formula & symmetry & theory & result \\
\hline
HgZr(AsO$_4$)$_2$ & #12 & DFT (r2SCAN) & mean net atomic charge of Hg from Bader analysis 1.15 e; mean net atomic charge of Zr from Bader analysis 2.79 e; mean net atomic charge of As from Bader analysis 2.89 e; mean net atomic charge of O from Bader analysis -1.22 e \\
Zr$_4$NS & #109 & DFT (r2SCAN) & mean net atomic charge of Zr from Bader analysis 1.00 e; mean net atomic charge of N from Bader analysis -2.02 e; mean net atomic charge of S from Bader analysis -1.97 e \\
C$_{40}$H$_{24}$N$_6$O$_8$Zn$_2$ & #2 & r²SCAN+rVV10 & mean net atomic charge of N from Bader analysis -1.31 e; mean net atomic charge of H from Bader analysis 0.10 e; mean net atomic charge of Zn from Bader analysis 1.36 e; mean net atomic charge of C from Bader analysis 0.32 e; mean net atomic charge of O from Bader analysis -1.26 e \\
LaAlO$_3$ & #14 & DFT (r2SCAN) & mean net atomic charge of La from Bader analysis 2.19 e; mean net atomic charge of Al from Bader analysis 2.56 e; mean net atomic charge of O from Bader analysis -1.58 e \\
Ca3Ag8Bi & R3m & DFT (r2SCAN) & mean net atomic charge of Ca from Bader analysis 1.38 e; mean net atomic charge of Ag from Bader analysis -0.46 e; mean net atomic charge of Bi from Bader analysis -0.49 e \\
rock-salt PbSe & Fm-3m & r²SCAN+rVV10 & mean net atomic charge of Pb from Bader analysis 0.95 e; mean net atomic charge of Se from Bader analysis -0.95 e \\
Li$_3$VSe$_2$S$_2$ & #35 & r²SCAN+rVV10 & mean net atomic charge of Li from Bader analysis 0.88 e; mean net atomic charge of V from Bader analysis 1.51 e; mean net atomic charge of Se from Bader analysis -1.00 e; mean net atomic charge of S from Bader analysis -1.08 e \\
Ta$_2$Ir$_2$AlSb & #122 & DFT (r2SCAN) & mean net atomic charge of Ta from Bader analysis 1.51 e; mean net atomic charge of Ir from Bader analysis -2.53 e; mean net atomic charge of Al from Bader analysis 1.93 e; mean net atomic charge of Sb from Bader analysis 0.12 e \\
ordered BaHf$_{0.5}$Ti$_{0.5}$O$_3$ & #225 & DFT (r2SCAN) & mean net atomic charge of Ba from Bader analysis 1.57 e; mean net atomic charge of Hf from Bader analysis 2.65 e; mean net atomic charge of Ti from Bader analysis 2.35 e; mean net atomic charge of O from Bader analysis -1.36 e \\
CaSiAs$_2$ & #122 & DFT (r2SCAN) & mean net atomic charge of Ca from Bader analysis 1.48 e; mean net atomic charge of Si from Bader analysis 1.49 e; mean net atomic charge of As from Bader analysis -1.48 e \\
CaIr2Al5 & Immm & DFT (r2SCAN) & mean net atomic charge of Ca from Bader analysis 1.42 e; mean net atomic charge of Ir from Bader analysis -4.49 e; mean net atomic charge of Al from Bader analysis 1.51 e \\
LaPtGe$_3$ & #10 & DFT (r2SCAN) & mean net atomic charge of La from Bader analysis 1.56 e; mean net atomic charge of Pt from Bader analysis -1.21 e; mean net atomic charge of Ge from Bader analysis -0.12 e \\